Computed values

Calculations on the (100) surface of K3VO4 (I-42m) with r²SCAN (remark: perhaps lowered by a distortion) yield a surface energy of 0.36 J/m². Calculations on the copper magnesium oxide Cu₂MgO₄ (P2/c, No. 13) (NSP calculation) with r²SCAN yield a formation energy of -1.22 eV per atom. With r²SCAN+rVV10, we obtain for Li(CF₄)₂(PF₆) (R3, No. 146) a density of 2.51 g/cm³, an energy above competing phases of 40 meV/atom and a cohesive energy of 4.26 eV/atom. Calculations on MgMnGe2O6 (P-3m1) with r²SCAN+U yield a formation energy of -2.05 eV per atom. With HSE, we obtain for the calcium zirconium sulfide Ca₂ZrS₄ (Pbam, No. 55) a calculated least direct gap of 2.12 eV. With r²SCAN+rVV10, we obtain for NiSi₂S₅ (Cmcm, No. 63) (NSP calculation) a volume of 24.4 Å³ per atom. Calculations on MnGeO₄ (I4₁md, No. 109) with HSE yield a largest atomic moment of 2.57 μB, a magnetisation of 0.00 T and a lead of parallel spins over the best other order of -13 meV per magnetic atom. Calculations on a (102)-oriented surface of mercury gold indium telluride Hg₂AuInTe₄ (I4̄2m, No. 121) with r²SCAN+rVV10 yield a surface energy of 0.30 J/m².